When Sc$_4$IrCoNi$_2$ (R$\bar{3}$m) is calculated with r²SCAN+SOC, the density of electronic states g(E) within roughly 0.4 eV on either side of the Fermi level is 0.602 states/eV per atom. When Ti$_2$W$_2$AlC$_3$ (P$\bar{6}$m2) is calculated with r²SCAN+rVV10, the density of electronic states g(E) within roughly 0.4 eV on either side of the Fermi level is 0.492 states/eV per atom. When an Al-on-Fe substitution (next to 3 Co, 7 Fe and 4 Ge) in Fe$_4$CoGe$_2$ (R$\bar{3}$m) (1/16 substitution) is calculated with r2SCAN, the density of electronic states g(E) within roughly 0.4 eV on either side of the Fermi level is 0.534 states/eV per atom, the spin polarization around the Fermi energy is -34.56 %, the total spin moment per cell is 41.24 μ_B and the highest spin magnetic moment among all atomic sites is 2.812 μ_B. When a Sr-on-Ca substitution in Ca$_2$PdZn$_7$ (C222) (1/6 substitution) is calculated with SOGGA (remark: doubtful), the density of electronic states g(E) within roughly 0.4 eV on either side of the Fermi level is 0.397 states/eV per atom. When a Mn-on-Cu substitution in Ag$_5$Cu (P$\bar{3}$m1) (1/4 substitution) is calculated with PBEsol, the density of electronic states g(E) within roughly 0.4 eV on either side of the Fermi level is 0.320 states/eV per atom, the spin polarization around the Fermi energy is -20.98 %, the total spin moment per cell is 4.407 μ_B and the highest spin magnetic moment among all atomic sites is 4.098 μ_B. We ran r2SCAN on an Al-on-In substitution in Mg$_6$In$_2$N (P4/mmm) (1/8 substitution) and found that its density of electronic states g(E) within roughly 0.4 eV on either side of the Fermi level is 0.296 states/eV per atom. When a Cu-on-Ag substitution in φ-AgIn$_2$ (1/8 substitution) is calculated with r2SCAN, the density of electronic states g(E) within roughly 0.4 eV on either side of the Fermi level is 0.363 states/eV per atom. When As substituting for Si (site 1 of 2) in MgRh2Zn3Si2 (P3m1) (1 in 8) is calculated with r2SCAN, the density of electronic states g(E) within roughly 0.4 eV on either side of the Fermi level is 0.176 states/eV per atom.